{"formula": "CsPt3IrTe2S6", "sg": "P-3m1", "xc": "HSE06", "theoretical min. direct gap [eV]": 1.60}
{"formula": "Cs6SbTe5O11F7", "sg": "P-1", "xc": "HSE06", "theoretical min. direct gap [eV]": 5.01, "theoretical band gap in the presence of spin-orbit coupling [eV]": 4.98}
{"formula": "Pd3BaS", "sg": "Pm-3m", "xc": "HSE06", "theoretical min. direct gap [eV]": 0.65, "theoretical band gap in the presence of spin-orbit coupling [eV]": 0.15}
{"formula": "Ta7PbO19", "sg": "C2", "xc": "HSE06", "theoretical min. direct gap [eV]": 2.31}